Calculated properties

tetragonal Fe₆PtNi₅ (P4/mmm), +1.6% uniaxial strain along [110], other dimensions held by DFT-PBE → ⟨d_NN⟩ 2.528 Å, smallest first-neighbour distance of nickel 2.522 Å, longest Ni bond length in the first coordination shell 2.593 Å
hexagonal SnSSe (P6₃mc), +1.6% biaxial strain in the (0001) plane, other dimensions held by PBE+D3(BJ) → ⟨d_NN⟩ 2.662 Å, smallest first-neighbour distance of tin 2.633 Å, longest Sn bond length in the first coordination shell 2.719 Å
DyHf2Zr (Pmm2), +4.5% shear strain between [010] and [100] by DFT-PBEsol → ⟨d_NN⟩ 3.112 Å, smallest first-neighbour distance of dysprosium 3.144 Å, longest Dy bond length in the first coordination shell 3.259 Å
trigonal Sc₂InGaO₆ (P3̄m1), +1.5% uniaxial strain along [0001], other dimensions held by DFT-PBE → ⟨d_NN⟩ 2.099 Å, smallest first-neighbour distance of indium 2.250 Å, longest In bond length in the first coordination shell 2.250 Å
orthorhombic In₂Al₂PAs₃ (Pmm2), on the lattice of In2Al2PSb3 by DFT-PBEsol → ⟨d_NN⟩ 2.614 Å, average nearest-neighbor distance at the 4-coordinate As site 2.691 Å
Ga2AlAs3 (P3m1), +2.4% biaxial strain in the (0001) plane, other dimensions held by DFT-PBEsol → ⟨d_NN⟩ 2.484 Å, smallest first-neighbour distance of gallium 2.481 Å, longest Ga bond length in the first coordination shell 2.512 Å
In₂SeS, ultrathin sheet, +2% biaxial strain in its plane by DFT-PBE → ⟨d_NN⟩ 2.631 Å, thickness between the outermost atoms 5.190 Å, smallest first-neighbour distance of indium 2.588 Å, longest In bond length in the first coordination shell 2.822 Å
nickel fluoride, ultrathin sheet by DFT-PBE → ⟨d_NN⟩ 2.041 Å, thickness between the outermost atoms 1.971 Å, unit cell dimension a 3.097 Å, average nearest-neighbor distance at the 3-coordinate F site 2.041 Å
orthorhombic AuAgSn₈ (C222), +1.5% biaxial strain in the (001) plane, other dimensions held by DFT-PBEsol → ⟨d_NN⟩ 2.884 Å, smallest first-neighbour distance of silver 2.889 Å, longest Ag bond length in the first coordination shell 2.919 Å
orthorhombic HfZr₃Si₈ (Amm2), on the lattice of HfTi3Si8 by DFT-PBE → ⟨d_NN⟩ 2.513 Å, average nearest-neighbor distance at the 10-coordinate Zr site 2.705 Å
monoclinic Zn₂BiNbN₄ (Pm), +1.5% biaxial strain in the (010) plane, other dimensions held by DFT-PBEsol → ⟨d_NN⟩ 2.017 Å, smallest first-neighbour distance of nitrogen 1.811 Å, longest N bond length in the first coordination shell 2.357 Å
tetragonal TaTi₄C₅ (I4/mmm), +1.6% biaxial strain in the (100) plane, other dimensions held by DFT-PBE → ⟨d_NN⟩ 2.179 Å, smallest first-neighbour distance of titanium 2.150 Å, longest Ti bond length in the first coordination shell 2.285 Å
indium monosulfide, ultrathin sheet, +1.6% uniaxial strain in its plane, at right angles to a shortest lattice vector by DFT-PBEsol → ⟨d_NN⟩ 2.520 Å, thickness between the outermost atoms 5.133 Å, smallest first-neighbour distance of sulfur 2.520 Å, longest S bond length in the first coordination shell 2.528 Å, in-plane transverse strain -0.444 %
K2Au2Zr2PN3 (Fmm2), on the lattice of Rb2Au2Zr2PN3 by DFT-PBEsol → ⟨d_NN⟩ 2.211 Å, average nearest-neighbor distance at the 2-coordinate K site 2.731 Å
tetragonal RuNiAl₂ (P4/mmm), +1.6% uniaxial strain along [001], other dimensions held by DFT-PBE → ⟨d_NN⟩ 2.572 Å, smallest first-neighbour distance of ruthenium 2.571 Å, longest Ru bond length in the first coordination shell 3.003 Å
tetragonal InNaO (P4/mmm), +2% biaxial strain in the (001) plane, other dimensions held by DFT-PBEsol → ⟨d_NN⟩ 2.286 Å, smallest first-neighbour distance of sodium 2.414 Å, longest Na bond length in the first coordination shell 2.414 Å